Calculations on AgCuBi (I4/mmm) (cell parameters taken from AgCuSn) with DFT (LDA) yield a density of electronic states g(E) within roughly 0.2 eV on either side of the Fermi level of 0.383 states/eV per atom.